First-principles data

| crystal | system | theory | remark | core-level O 1s binding-energy shift (relative to its element's mean in the defect-free film) [eV] |
|---|---|---|---|---|
| a-InGaZnO$_4$ at a low density of 5.53 g/cm³ | O atom (of a hydroxyl; neighbours Ga at 1.94 Å (which has 4 O), Zn at 2.08 Å (4 O), Zn at 2.11 Å (4 O); H at 0.986 Å; 0.99 Å from the defect) at interstitial H (charge +1; as a hydroxyl; nearest metals Zn at 2.5 Å, Ga at 2.5 Å, Zn at 2.5 Å, Ga at 2.7 Å and Zn at 3.0 Å) | LAK ΔSCF on r²SCAN geometries | a learned potential made the glass; without the cell's charged background, about 0.2 eV higher per unit of positive charge | 2.65 |